r²SCAN+rVV10//rev-vdW-DF2 run on surface reaction Al(N(CH3)3)_ad → Al_ad + N(CH3)3_ad on the (111) facet of Pt (remark: the same calculation in rev-vdW-DF2 missed its lab check) finished: activation barrier relative to the adsorbed reactant = 1.64 eV
r²SCAN+rVV10//rev-vdW-DF2 run on the reaction Ni(CH2CHCH2)2* → Ni(CH2CHCH2)(CH2CCH2)* + H* on Ni-terminated δ-Ni2Si(100) (axes b < a < c) (remark: the same calculation in rev-vdW-DF2 missed its lab check) finished: activation barrier relative to the adsorbed reactant = 0.97 eV